## ScTaPd6 (P4/mmm)
DFT-r2SCAN results
remark: doubtful
density of states within about 0.2 eV of the Fermi level: 0.221 states/eV per atom

## HfTaSSe3, 2D slab, biaxially strained in plane by -1.6%
DFT-PBEsol results
remark: doubtful: the k-mesh, or the interpolation on it, may be too coarse
density of states within about 0.2 eV of the Fermi level: 0.333 states/eV per atom